Computed values

rev-vdW-DF2 run on H in place of one Cu atom in the top plane of the Cu(111) surface, H sits at the side of the vacancy, whose formation is included (remark: metastable, as the impurity lies lower away from the site) finished: height of H above the clean surface's top atoms = -1.09 Å, displacement of H from the lattice site = 1.09 Å, distance from H to the nearest Cu = 1.73 Å, Bader charge of H = -0.19 e, largest displacement of a host atom = 0.05 Å
PBE0-D3(BJ)//ωB97X-D3(BJ) run on reaction BHI₂(g) + e⁻ → BHI⁺(g) + I(g) + 2e⁻ (remark: not checked against measurements) finished: thermochemical threshold energy at 0 K = 10.97 eV
DFT-r2SCAN run on a-In–Ga–Zn–O with cation ratio In:Ga:Zn = 2:1:1, O atom (neighbours Ga at 1.88 Å (which has 4 O), In at 2.12 Å (5 O), In at 2.27 Å (6 O), In at 2.51 Å (5 O); 2.84 Å from the defect) at an O vacancy holding one H (charge +1; as H on metal; the missing O was bonded to 3 In and 1 Ga; nearest metals In at 2.0 Å, Ga at 2.0 Å, In at 2.7 Å, In at 3.3 Å and Ga at 3.6 Å) (remark: such values missed their lab check; a learned potential made the glass) finished: quadrupole coupling C_Q of ¹⁷O = -1.61 MHz, field-gradient asymmetry η = 0.77
PBE0-D3(BJ)//ωB97X-D3(BJ) run on electron-induced dipolar dissociation of gaseous WCl₂Br₂ into Br⁻ and WCl₂Br⁺ (remark: not checked against measurements; a ground state's spin is unsure) finished: thermochemical threshold energy at 0 K = 8.13 eV
transition-state theory on rev-vdW-DF2//r2SCAN+rVV10 run on bare tungsten(110), tetrakis(dimethylamido)molybdenum adsorbed on a full inhibitor layer of (dimethylamino)trimethylsilane (bound by SiMe3(NMe2) → SiC5H14N* + ½ H2; 2.0 per nm²), less one molecule per cell,, 1.48 nm² cell, gas at 10 Pa (remark: not checked against measurements; with estimated vibrations) finished: log10 of the equilibrium fractional coverage by the intact molecule, ignoring reactions (250 °C) = 0.0
ωB97M-V//ωB97X-D3(BJ) run on the gas-phase dissociation RuMeF⁺ → RuF⁺ + CH3 (remark: not checked against measurements) finished: dissociation energy at 0 K = 2.24 eV
HSE06 ΔSCF on r2SCAN+rVV10 geometries run on OH-terminated amorphous SiO₂ (4.1 OH nm⁻²), F atom (bonded to Ti; accepting an H bond from O; one of 4 alike) of intact adsorbed TiF4, coverage 0.69 per nm² (remark: not checked against measurements; one small patch, and a learned potential made the glass; the surface is metastable, as it has a lower form) finished: core-level F 1s binding-energy shift (relative to F bonded to Ti in gaseous TiF4) = -2.36 eV
r2SCAN+rVV10 run on Si-rich a-SiN:H with 13 at.% H (Si₅₂N₅₆H₁₆ model), reaction Si-Si + H2O → Si-OH + H-Si of one molecule with one Si-Si bond, at one 2.6 Å bond picked for a low transition state, with the attacked Si bonded to 2 N and 2 Si, and the leaving Si to 1 N and 3 Si at angles of 109°, 112° and 126° to the bond, at the transition state (remark: the glass is a bond-switching model) finished: imaginary wavenumber with the rest of the glass held still = 637 cm-1, distance from the attacked Si to the leaving Si = 3.08 Å, distance from the attacked Si to the molecule's O = 1.83 Å, distance from the molecule's O to the transferred H = 1.11 Å, distance from the leaving Si to the transferred H = 1.88 Å
r2SCAN+rVV10 run on Ru(0001)-(2×2) with 0.25 ML of O in hcp sites, O atom (in C5CrO5; bonded to C; one of 3 alike) of reacted Cr(CO)6 (split into C5CrO5 (on Ru) and CO (on Ru)), coverage 0.99 per nm² (remark: other products may be lower) finished: bond length O-C = 1.14 Å, height above the adsorbate-free surface's top heavy atom = 2.9 Å
DFT-HSE06 run on monoclinic ordered Hf₀.₅Zr₀.₅O₂ in Pc, #7, Hf monovacancy (V_{Hf}), polar orthorhombic phase, Hf and Zr in alternate (001) planes, charge -1, spin 1/2, about C1 symmetry, nucleus: Zr with 7 O at 1.98 to 2.29 Å, 4.63 Å from the atom with the most spin (remark: the state is in doubt; the isotropic part is numerically unsure by about 3 MHz; the isotropic part lacks core polarization) finished: isotropic ⁹¹Zr hyperfine coupling a = -0.14 MHz
harmonic transition-state theory on RPBE//rev-vdW-DF2 run on SiI₃CH₂CHCH₂* → CH₂CHCH₂* + SiI₃* over the Si-terminated (011) facet of RhSi (MnP-type structure, b < a < c) (remark: a reactant or product has no intact minimum) finished: log10 of the forward rate constant in s⁻¹ (200 °C) = 3.5, log10 of the forward rate constant in s⁻¹ (300 °C) = 5.4, log10 of the forward rate constant in s⁻¹ (400 °C) = 6.7, log10 of the reaction probability per collision from the gas (300 °C) = -15.0
DFT-r2SCAN run on Ge (Fd-3m) with C on 3.12% of the Ge sites (1.4×10²¹ cm⁻³), periodic array of neutral dopants, at the undoped r2SCAN lattice, no spin-orbit coupling, conduction band edge taken at L (remark: not checked against measurements; the doped cell is a semimetal) finished: dopant scattering potential for electrons (rms matrix element times cell volume, between states 1.11 Å⁻¹ apart and 0.03 eV from the band edge) = 73 eV Å³
CCSD(T)//PBE0-D3(BJ) run on gas-phase reaction Zr(NMe2)3(OtBu) → Zr(NMe2)2(OtBu) + NMe2 (remark: not checked against measurements) finished: bond dissociation enthalpy at 298 K = 369.8 kJ/mol
HISS run on near-interface C_O in a-SiO₂/a-InGaZnO₄ (model 2), 4.0 Å into the amorphous InGaZnO4 from interface 1 (remark: one site in one model; a metastable level in HSE06; the glass itself may hold the carrier; includes a wider rearrangement of the stack; the same calculation in HSE06 missed its lab check) finished: transition level above valence band of amorphous InGaZnO4 (+2/+1) = 2.94 eV, transition level above valence band of amorphous InGaZnO4 (+1/0) = 2.96 eV, transition level above valence band of amorphous InGaZnO4 (0/-1) = 3.02 eV
DFT-PBEsol run on Al-P co-doped m-Hf₀.₅Zr₀.₅O₂ (P21/c), 9.38 cat% Al and 9.38 cat% P, stress-free, one quasi-random Hf13Zr13Al3P3O64 cell (remark: not checked against measurements) finished: calculated band gap (counting any defect levels) = 3.57 eV
CCSD(T)//ωB97X-D3(BJ) run on SiH⁻ formation by dissociative electron capture in gaseous SiH(vinyl) with loss of a C₂H₃ radical (remark: not checked against measurements) finished: thermochemical threshold energy at 0 K = 2.35 eV
RPBE-D3//r2SCAN+rVV10 run on hexafluoroacetylacetone (enol) adsorbed on fluorinated monoclinic HfO2(001), with 7.6 bridging F per nm², coverage 0.95 per nm², reacted: split into C5HO2F6 (on Hf) and H (on O), 1 O-H bond opened (remark: not checked against measurements; one of several forms of this termination; the surface is metastable, as it has a lower form; other products may be lower) finished: reactive adsorption energy from the gas (negative if exothermic) = -0.71 eV
DFT-HSE06 run on silicon, diffusion of the Sb_{Si}-V_{Si} complex, path: the lowest for long-range travel, charge -1 (remark: a rival form or path lies close; the same calculation in r2SCAN missed its lab check) finished: lowest principal value of the saddle's elastic dipole less the ground state's orientation average (positive if it expands the crystal) = -10.5 eV, middle principal value of the saddle's elastic dipole less the ground state's orientation average (positive if it expands the crystal) = 2.6 eV, highest principal value of the saddle's elastic dipole less the ground state's orientation average (positive if it expands the crystal) = 2.6 eV
RPBE run on Σ73 (981)[-111] symmetric tilt grain boundary in bcc Mo (remark: the same calculation in r2SCAN missed its lab check) finished: grain boundary energy = 1.342 J/m²
rev-vdW-DF2//r2SCAN+rVV10 run on amorphous Al₂O₃ surface with an OH density of 7.2 nm⁻², reaction O-H* + AlMe2(OiPr) → O-AlMe2* + iPrOH (AlMe2(OiPr) = isopropoxodimethylaluminium) at a full inhibitor layer of acetic acid (bound by AcOH + OH* → C2H3O2* + H2O; 5.4 per nm²), less one molecule per cell,, 1.11 nm² cell (remark: not checked against measurements; one patch of a glass that a learned potential made; the reference layer relaxed to a lower form; the slab has a lower form) finished: transition-state energy (relative to the separated reactants) = 0.35 eV, activation barrier (from the adsorbed state) = 1.74 eV, shift of the transition-state energy by the inhibitor (inhibited less uninhibited surface, each at its best site) = 2.50 eV, reaction energy (from the separated reactants to the adsorbed products) = -0.41 eV, reaction energy (from the separated reactants to the separated products) = -0.39 eV
harmonic transition-state theory on optB88-vdW//rev-vdW-DF2 run on reaction Cu(hfac)(vtms)* → Cu(vtms)* + hfac* on Al-terminated θ-CuAl2(001), hfac: hexafluoroacetylacetonate, vtms: vinyltrimethylsilane, SiC5H12 (remark: the same calculation in rev-vdW-DF2 missed its lab check on barriers; the surface itself rearranges; the barrier may be too low, as DFT didn't follow the whole path; it probably has a faster way to split) finished: log10 of the backward rate constant in s⁻¹ (300 °C, per site at unit coverages) = 2.8
r2SCAN ΔSCF run on amorphous In-Ga-O with In:Ga = 1:5, Ga atom (neighbours O at 1.94, 1.94, 1.98, 1.98 and 2.00 Å; nearest metal Ga at 2.91 Å; 2.5 Å from the defect) at an O vacancy (charge +2; the missing O was bonded to 3 Ga; nearest metals Ga at 2.0 Å, Ga at 2.1 Å, Ga at 2.5 Å, In at 3.0 Å and Ga at 3.3 Å) (remark: not checked against measurements; a learned potential made the glass; without the cell's charged background, about 0.2 eV higher per unit of positive charge) finished: core-level Ga 2p binding-energy shift (relative to its element's mean in the defect-free film) = 0.70 eV
HSE06 on r2SCAN geometries run on a-In–Ga–Zn–O with cation ratio In:Ga:Zn = 1:4:1, O atom (neighbours Ga at 1.87 Å (which has 4 O), Ga at 1.90 Å (3 O), In at 2.17 Å (6 O); 3.35 Å from the defect) at an O vacancy holding one H (charge 0; as H on metal; the missing O was bonded to 2 Ga and 1 Zn; nearest metals Ga at 1.7 Å, Ga at 2.0 Å, Zn at 2.2 Å, Ga at 3.3 Å and Ga at 3.3 Å) (remark: a learned potential made the glass; it may ionize in a larger cell; this form is never the stable one in HSE06) finished: net s spin on the atom (in its PAW sphere) = 0.011 electrons, net p spin on the atom (in its PAW sphere) = 0.062 electrons
RPBE//rev-vdW-DF2 run on CH₂CHCHCO adsorbed on the Rh (211) facet (remark: the same calculation in rev-vdW-DF2 missed its lab check) finished: adsorption energy (negative if bound) = -1.63 eV, formation energy (against CH4(g), H2O(g) and H2(g)) = 5.09 eV
detailed balance with unit sticking on optB88-vdW//rev-vdW-DF2 run on SiF₃I/C54-TiSi₂(131) (Si/Ti-terminated, axis convention a < b < c) (remark: the same calculation in rev-vdW-DF2 missed its lab check on binding energies) finished: log10 of the desorption rate constant in s⁻¹ (200 °C) = 6.7, log10 of the desorption rate constant in s⁻¹ (300 °C) = 8.3, log10 of the desorption rate constant in s⁻¹ (400 °C) = 9.4
LAK on r2SCAN geometries run on amorphous Ga-Zn oxide (Ga:Zn = 2:1), O atom (bonded to 4 Ga; 3.46 Å from the defect) at an O vacancy holding one H (charge -1; as H on metal; the missing O was bonded to 3 Ga; nearest metals Ga at 1.9 Å, Ga at 1.9 Å, Ga at 2.3 Å, Zn at 3.2 Å and Ga at 3.3 Å) (remark: such values missed their lab check; a learned potential made the glass; metals trap two of the electrons, and in HSE06 such forms are almost never as stable as charge +1) finished: quadrupole coupling C_Q of ¹⁷O = 2.78 MHz
r2SCAN+rVV10 run on GaF3(01-12) at its fivefold site, top Ga atom (originally bonded to 5 F) carrying 2 hfac (the surface has 2 F fewer), 2.01 nm² cell (remark: a state may be metastable) finished: Bader charge of the Ga atom = 2.23 e, total Bader charge of the ligands = -1.35 e, outward displacement of the Ga atom = 0.35 Å, length of the Ga atom's shortest bond to the surface = 1.86 Å, number of the Ga atom's remaining bonds to the surface = 4
r2SCAN-D4//ωB97X-D3(BJ) run on ionizing collision of an electron with a free GaHBr₂ molecule producing GaBr₂ + H⁺ + 2e (remark: not checked against measurements) finished: thermochemical threshold energy at 0 K = 16.67 eV
PBEsol (partly with r2SCAN force constants) + T-matrix run on β-silicon nitride, Al interstitial (Alᵢ), charge +3 (remark: not checked against measurements; the defect's scattering is probably a little low; a weak resonance can come from the cell's size; this method makes the pure crystal's conductivity far too high) finished: resonant phonon-scattering frequency = 3.9 THz
DFT-r2SCAN run on TiN(001)–monoclinic ZrO₂(010)–TiN(001) sandwich structure, O atom (bonded to 2 Zr at 1.99 to 2.01 Å and 1 Ti at 2.05 Å; 2.0 Å into the monoclinic ZrO2(010) from the electrode's outer plane) in a stack (remark: one small model of the interface; the stack has a lower, rebuilt form; the stack's own moments are left out) finished: Bader charge of O (ground state) = -1.31 e, gain of electrons on the atom with a core hole (in the bands within about 1 eV of the Fermi level) = -0.01
DFT-r2SCAN run on monoclinic IGZO in P2/m, #10, Se substitutional on O (Se_{O}), with its cations ordered, on the O site with 1 Ga + 3 In neighbours at a mean 2.15 Å, net spin 1 μB at charge +3 and 0 μB at charge +2, in a metastable form at charge +2 (remark: it has rearranged away from the named sites; one charge is never the lowest (negative U); an unsure charge correction; one vibration describes it poorly; one charge would lose its carrier to a band; such values missed their lab check) finished: effective phonon energy (charge +3, along the +3/+2 configuration coordinate) = 13 meV, Huang Rhys factor (charge +2, from the geometry of charge +3) = 80, effective phonon energy (charge +2, along the +3/+2 configuration coordinate) = 17 meV, emission width at 0 K (electron capture at charge +3) = 0.42 eV
B2GP-PLYP-D3(BJ)//ωB97X-D3(BJ) run on the gas-phase dissociative ionization e⁻ + Et2S2 → CH3CH2SSCH2CH2⁺ (rearranged) + H + 2 e⁻, parent molecule: diethyl disulfide (remark: not checked against measurements) finished: thermochemical threshold energy at 0 K = 10.36 eV